crystal  case  method  remark  potential energy with respect to the substrate at rest and the projectile at infinite separation [eV]
bare MgO(100) surface  one impact of a neutral 15 eV Ar atom, incident along the normal, on a line that passes 1.09 Å from O at the top and 1.11 Å from Mg at the top, slab at 0 K, at the moment of the greatest force on the projectile  PBEsol on r2SCAN geometries  not checked against measurements; one trajectory, not a mean  7.34
bare Ru(0001)  one impact of a neutral 15 eV Ar atom, incident along the normal, on a line that passes 0.77 Å from Ru at the top and 1.30 Å from Ru 2.0 Å below the top, slab at 0 K, at the moment of the greatest force on the projectile  RPBE on r2SCAN geometries  not checked against measurements; one trajectory, not a mean  10.85
amorphous SiO2 with 2.1 OSiMe3 and 2.1 OH per nm²  one impact of a neutral 50 eV Ar atom, incident along the normal, aimed at a point 0.1 Å from the highest Si atom, on a line that passes 1.55 Å from H 1.8 Å above the top and 1.67 Å from H 1.9 Å above the top, slab at 0 K, at the moment of the greatest force on the projectile  r2SCAN+rVV10 on r2SCAN geometries  not checked against measurements; one trajectory, not a mean; a learned potential made the glass  26.18
unterminated amorphous InGaZnO4  one impact of a neutral 5 eV H atom, at normal incidence, lateral offsets 0.86 Å from O (2.0 Å down from the top) and 1.02 Å from Zn (2.0 Å down from the top), surface at 0 K, at F_max on the projectile  HSE06 on r2SCAN geometries  not checked against measurements; one trajectory, not a mean; a learned potential made the glass  4.64
bare (110) face of W  one impact of a neutral 50 eV Ar atom, at normal incidence, lateral offsets 1.57 Å and 1.69 Å from two W atoms at the top, surface at 0 K, at F_max on the projectile  RPBE on r2SCAN geometries  not checked against measurements; one trajectory, not a mean  34.61
initially bare Si(100), with buckled dimers (p(2×2)), after adding 10.2 Cl per nm²  one impact of a neutral 25 eV Xe atom, incident along the normal, aimed at a point 0.1 Å from the highest Si atom, on a line that passes 1.85 Å from Cl 1.0 Å above the top and 0.10 Å from Si at the top, slab at 0 K, at the moment of the greatest force on the projectile  r2SCAN+rVV10 on r2SCAN geometries  not checked against measurements; one trajectory, not a mean  9.75
freestanding graphene  one impact of a neutral 25 eV Ne atom, incident along the normal, aimed at a point 0.1 Å from the highest C atom, on a line that passes 0.10 Å from C at the top and 1.36 Å from C at the top, slab at 0 K, at the moment of the greatest force on the projectile  RPBE on r2SCAN geometries  not checked against measurements; one trajectory, not a mean  15.74
free h-BN monolayer in vacuum  one impact of a neutral 15 eV Ar atom, incident along the normal, aimed at a point 0.1 Å from the highest B atom, on a line that passes 0.10 Å from B at the top and 1.38 Å from N at the top, slab at 0 K, at the moment of the greatest force on the projectile  DFT-r2SCAN  not checked against measurements; one trajectory, not a mean  8.72
bare (110) face of Mo  one impact of a neutral 75 eV Ar atom, 0 K slab, normal-incidence trajectory whose line lies 0.87 Å from one Mo at the top and 0.84 Å from another Mo 2.1 Å under the top, taken at the projectile's force maximum  PBEsol on r2SCAN geometries  not checked against measurements; one trajectory, not a mean  32.42